| compound | symmetry | case | theory | remark | result | expt. |
|---|---|---|---|---|---|---|
| (001)-oriented orthorhombic TiSi₂ surface | Cmcm | C49 structure, axes a < c < b, 17.8 Å slab, relaxed in the 1×1 cell, cut between atomic planes 1.78 Å apart, with Ti and Si outermost on both sides | DFT (r2SCAN) | - | electron work function 4.5 eV | TiSi2 (Fddd): work function 3.95 eV |
| (597)-oriented NiSi₂ surface | - | ideal C1-type stepped surface miscut from (111), terraces capped by an intact Si-Ni-Si sandwich, lowest-energy PBEsol step termination at mid-point chemical potentials, minimum coordination 5 on Si, no excess or deficit of either element | r2SCAN+rVV10 on rescaled PBEsol geometries | not checked against measurements | electron work function 4.9 eV | - |
| ZrN | Fm-3m | (111) surface, 15.9 Å slab, relaxed in the 1×1 cell, cut between atomic planes 1.32 Å apart, with N outermost on one side and Zr on the other | DFT (r2SCAN) | r2SCAN probably overstates the clean faces' magnetism | electron work function (on the side cut with N outermost) 6.1 eV; electron work function (on the side cut with Zr outermost) 4.3 eV | - |
| Al(111) with 25% of its top-layer atoms replaced by Ti | - | - | r2SCAN+rVV10 | the added element's arrangement is assumed | electron work function 4.2 eV | - |